Calculations on Si(SiH3)3-Cl + OH⁻ (Si-Cl cleavage in water, cluster model of halogen-etched Si) (direct reaction in 1 M etchant without forming an adduct, 3 extra explicit solvent waters) with DLPNO-CCSD(T)/CBS//B3LYP-D4 plus ωB97M-V/SMD solvation (remark: this method missed its lab check; rough, as its top isn't a saddle) yield a ΔG‡(25 °C, largest rise from reactants or any earlier minimum) of 49.0 kJ mol⁻¹ and a log10(k_Eyring/s⁻¹) per bond at 25 °C with 1 mol/L etchant of 4.2.
Calculations on the pre-reaction complex of the gas-phase ligand exchange HfF4 + AlH(CH3)2 → HfHF3 + Al(CH3)2F (spin singlet) with ωB97X-D3(BJ) yield an Al–F separation for the bond created by the reaction of 1.80 Å and a Mayer bond order (MBO) of the Al–F bond created during the reaction of 0.60.